a-In–Ga–Zn–O with cation ratio In:Ga:Zn = 10:1:1, O atom (neighbours In at 2.01 Å (which has 5 O), In at 2.08 Å (6 O); 3.85 Å from the defect) at an O vacancy (charge +2; the missing O was bonded to 2 In and 1 Ga; nearest metals Ga at 1.3 Å, In at 2.4 Å, In at 2.5 Å, Zn at 2.9 Å and In at 3.3 Å), broadened by 1 eV, energy scale aligned to the experimental peak of ZnO; LAK with a full core hole on r2SCAN geometries (remark: such values missed their lab check; a learned potential made the glass; includes a lasting rearrangement of the glass); energy position of peak 5 of 5 in the O K-edge X-ray absorption near-edge structure 544.9 eV
amorphous ternary oxide containing indium and gallium in a mole ratio of 3 to 1, O atom (neighbours In at 2.05 Å (which has 5 O), In at 2.11 Å (6 O), In at 2.12 Å (5 O)), defect-free quenched configuration #8, spectral broadening 1 eV, measured ZnO peak used as the energy calibration standard; r2SCAN with a full core hole (remark: such values missed their lab check; a learned potential made the glass); energy position of peak 5 of 5 in the O K-edge X-ray absorption near-edge structure 546.2 eV
amorphous ternary oxide containing gallium and zinc in a mole ratio of 1 to 1, O atom (neighbours Zn at 1.90 Å (which has 4 O), Zn at 1.91 Å (4 O), Zn at 1.93 Å (4 O)), defect-free quenched configuration #6, spectral broadening 1 eV, measured ZnO peak used as the energy calibration standard; r2SCAN with half a core hole (remark: such values missed their lab check; a learned potential made the glass); energy position of peak 5 of 5 in the O K-edge X-ray absorption near-edge structure 545.8 eV
a-In–Ga–Zn–O with cation ratio In:Ga:Zn = 3:1:2, O atom (neighbours Zn at 2.02 Å (which has 4 O), Zn at 2.02 Å (4 O), In at 2.08 Å (5 O), In at 2.10 Å (5 O); 2.67 Å from the defect) at an O vacancy (charge +2; the missing O was bonded to 4 In; nearest metals In at 2.0 Å, In at 2.3 Å, In at 2.4 Å, In at 2.4 Å and Ga at 3.3 Å), broadened by 1 eV, energy scale aligned to the experimental peak of ZnO; r2SCAN with half a core hole (remark: such values missed their lab check; a learned potential made the glass; includes a lasting rearrangement of the glass); energy position of peak 5 of 5 in the O K-edge X-ray absorption near-edge structure 543.3 eV